DFT results

Within ωB97M-V//ωB97X-D3(BJ), the gas-phase oxidative addition RhCp + NH3 → RhH(NH2)Cp (remark: this method missed its lab check on transition metals' reaction enthalpies) is found to have a Δ_rH(298 K) of -100.9 kJ mol⁻¹, a Gibbs free energy change for the reaction at 100 °C and 1 bar of -43.2 kJ mol⁻¹, a Gibbs free energy change for the reaction at 200 °C and 1 bar of -27.6 kJ mol⁻¹, a Gibbs free energy change for the reaction at 300 °C and 1 bar of -12.0 kJ mol⁻¹ and a Gibbs free energy change for the reaction at 400 °C and 1 bar of 3.3 kJ mol⁻¹.